rhombohedral perovskite LAO, vacancy-F pair (V(O)–F(O)) by HSE06 (remark: shallow levels aren't counted) → q_max (most positive stable charge) 3 e, lowest stable charge state q_min 1 e